DFT results

Calculations on BiNaS₂ in I4₁/amd (biaxial ε∥ = +3%, (001) plane) with r2SCAN meta-GGA yield a hole mass (harmonic mean over directions) of 0.219 m_e, an energy relative to the unstrained cell of 19.23 meV/atom and a mean in-plane stress, positive in tension of 4.185 GPa.
With LAK, we obtain for beta-AlLiH₄ (uniaxially strained by +1% along [001]) a hole mass (harmonic mean over directions) of 3.280 m_e, an energy relative to the unstrained cell of 0.013 meV/atom and a uniaxial stress, positive in tension of 0.205 GPa.
Calculations on α-Ga₄GeO₈ (sheared by +4.5% between the [010] and [001] axes) with DFT (PBEsol) yield a hole mass (harmonic mean over directions) of 2.963 m_e, an energy relative to the unstrained cell of 5.804 meV/atom and a shear stress of 3.756 GPa.
With PBE+D3(BJ), we obtain for W₄S₃Se₅ in Cm (biaxial ε∥ = +1.5%, (100) plane) a hole mass (harmonic mean over directions) of 0.690 m_e, an energy relative to the unstrained cell of 6.439 meV/atom and a mean in-plane stress, positive in tension of 3.643 GPa.
Calculations on BaO in P4/nmm with PBEsol+D3(BJ) (remark: doubtful) yield a hole mass (harmonic mean over directions) of 1.545 m_e.
Calculations on Al₂PAs in P3m1 with r2SCAN meta-GGA yield a hole mass (harmonic mean over directions) of 0.384 m_e.
With DFT (PBEsol), we obtain for CsSnClI2 in Pmmm a hole mass (harmonic mean over directions) of 0.323 m_e, a shear modulus (Hill average) of 7.36 GPa, a Young's modulus (Hill average) of 19.53 GPa, a Poisson's ratio (Hill average) of 0.327 and a longitudinal speed of sound in a polycrystal of 2.544 km/s.
With rev-vdW-DF2, we obtain for AlGaInP₃ in Cm (biaxial ε∥ = -0.8%, (100) plane) a hole mass (harmonic mean over directions) of 0.254 m_e.